Calculated properties

[r2SCAN] Ba2MgReO6 (Fm-3m), (111) surface, ending in half a plane of Mg over BaO3: tensile surface stress averaged over directions = -1.1 N/m